DFT results

hybrid DFT (HSE06) run on a-Al₂O₃/a-InGaZnO₄ stack, O atom (bonded to 1 Al at 1.77 Å, 1 Ga at 1.94 Å and 1 In at 2.19 Å; 2.3 Å from the defect's centre; 0.2 Å into the amorphous InGaZnO4 from the interface) at an O vacancy (charge 0; 0.2 Å into the amorphous InGaZnO4 from the interface) in a stack (remark: one small model of the interface) finished: ground-state IAO charge of O = -0.84 e